DFT results

DFT (PBEsol) run on C2Mn6PbZn (#123), fixed Mn6ZnGaC2 cell finished: average DOS within approximately ±0.2 eV of the Fermi level = 0.754 states/eV per atom, DOS spin polarization near EF = -33.66 %, maximum local spin moment = 1.445 Bohr magnetons
DFT (PBE) run on HfMoSe4 (P2/m), on the lattice of HfVSe4 (remark: doubtful: the cells may be in different spin or electronic states, so their differences needn't come from the stated change) finished: average DOS within approximately ±0.2 eV of the Fermi level = 0.600 states/eV per atom
DFT (PBEsol) run on Br2CsIPb (#123), +1.6% (100) biaxial strain, out-of-plane dimension fixed (remark: without LO-TO splitting) finished: highest phonon wavenumber at q = 0 (without LO–TO splitting) = 83 1/cm
DFT (PBE) run on NaCl-type silver fluoride (remark: without LO-TO splitting) finished: highest phonon wavenumber at q = 0 (without LO–TO splitting) = 164 1/cm; vs experiment: zone-centre TO phonon 5.1 THz (NaCl structure)
DFT (PBEsol) run on CuNi4Y (#65) finished: volume = 13.2 Å3/atom
PET-OMat-S+D3(BJ) (machine-learned potential) run on rhombohedral bismuth selenide, (0001)-plane biaxial strain: +3% finished: elastic strain energy = 11.75 meV/atom, direction-averaged in-plane stress σip (positive for tension) = 2.042 GPa
r2SCAN+D3(BJ)-ATM run on zincblende boron phosphide (#216), (001)-plane biaxial strain: +2.25% finished: lowest zone-center optical phonon frequency (negative if imaginary) = 794.2 1/cm, mean clamped-ion dielectric constant = 8.780; vs experiment: unstrained BP (F-43m): electronic permittivity 7.8 (300 K)
DFT (PBEsol) run on ordered KPbP0.5Sb0.5 (#156) (remark: doubtful: the gap is so narrow that the bands may be inverted) finished: hole eff. mass (directional harmonic avg.) = 0.232 m_e
PBE+D3(BJ) run on InGa3Se3S (P3m1), +1% biaxial strain in the (0001) plane (remark: without LO-TO splitting) finished: highest phonon wavenumber at q = 0 (without LO–TO splitting) = 306 1/cm
PBE+D3(BJ) run on AlBNP (P-6m2), -4.5% uniaxial strain along [11-20] finished: unit cell dimension a = 3.162 Å, unit cell dimension c = 6.483 Å, crystallographic density Dx = 2.530 g/cm^3, average nearest-neighbor distance ⟨dNN⟩ = 1.790 Å, shortest P nearest-neighbour distance = 1.787 Å, longest P bond length in the first coordination shell = 1.819 Å
WC run on ordered SnS1.25Se0.75, two-dimensional (2D) nanosheet, +2.4% in-plane biaxial strain finished: computed direct band gap = 1.108 eV
PET-OMAD-S (machine-learned potential) run on CuIr (#187) finished: G_VRH = 96.60 GPa, Young's modulus (Voigt–Reuss–Hill average) = 256.8 GPa, elastic stiffness c11 = 439.6 GPa, elastic stiffness c12 = 207.7 GPa, elastic stiffness c13 = 147.7 GPa, elastic stiffness c33 = 382.7 GPa
hybrid DFT (HSE06) run on ordered SnS1.5Se0.5, two-dimensional (2D) nanosheet, uniaxial ε = +1.5% along the shortest lattice translation finished: computed electronic band gap = 1.79 eV
DFT (PBE) run on C4HfNb2V (#160), (0001)-plane biaxial strain: +1% finished: unit cell dimension a = 3.183 Å, unit cell dimension c = 30.50 Å, crystallographic density Dx = 8.626 g/cm^3, average nearest-neighbor distance ⟨dNN⟩ = 2.215 Å, shortest Nb nearest-neighbour distance = 2.233 Å, longest Nb bond length in the first coordination shell = 2.254 Å
DFT (PBEsol) run on Cr3MnGaAl (P4mm) finished: E_form = -0.13 eV per atom
DFT (PBEsol) run on MoSi6W2 (#12), (010)-plane biaxial strain: +0.5% finished: average DOS within approximately ±0.2 eV of the Fermi level = 0.089 states/eV per atom, elastic strain energy = 1.065 meV/atom, direction-averaged in-plane stress σip (positive for tension) = 2.623 GPa
PET-MAD-S 1.6 (machine-learned potential) run on KSnPBr2 (P-6m2) finished: lowest zone-center optical phonon frequency (negative if imaginary) = -213.5 1/cm
revTPSS run on PbRuP2 (R3m), at 6 GPa finished: average DOS within approximately ±0.2 eV of the Fermi level = 0.581 states/eV per atom, average vF = 4.745 10⁵ m/s
LAK run on ordered Si0.5Ge0.5 (#166) finished: volume = 22.1 Å3/atom
PET-OMat-S (machine-learned potential) run on YSc2Ga2N5 (R-3m) (remark: without LO-TO splitting) finished: highest phonon wavenumber at q = 0 (without LO–TO splitting) = 639 1/cm
PET-MAD-S 1.6 (machine-learned potential) run on CuPt-ordered GaP0.5As0.5 (#160), +2.25% (0001) biaxial strain, out-of-plane dimension fixed finished: elastic strain energy = 11.29 meV/atom, direction-averaged in-plane stress σip (positive for tension) = 3.584 GPa
DFT (PBEsol) run on BeSiCO (Pmm2) finished: volume = 8.9 Å3/atom
WC run on InGa2SbAs2 (P3m1) (remark: doubtful: it includes the strain energy of another functional's geometry) finished: E_form = -0.19 eV per atom
r2SCAN+D3(BJ) run on antimony sulfobromide (#62), (100)-plane biaxial strain: +2.4% (remark: doubtful: the k-points may have missed a band edge, or a crossing of bands) finished: me* = 0.43 m_e